crystal & system & functional & shortest bond length from Sn to the ligand's ring N [Å] & longest bond length from Sn to the ligand's ring N [Å] & distance from Sn to the nearest coordinated water oxygen [Å] & longest Sn–water bond distance [Å] \\
\hline
[Sn(C3H4N2)2(H2O)3]2+ cation in aqueous media & roughly square pyramidal, singlet, ligand bound by 2 ring N, protonated at ring N ×2; ligand, in any protonation state: pyrazole & B3LYP-D4/C-PCM with no outer waters & 2.330 & 2.341 & 2.336 & 2.850 \\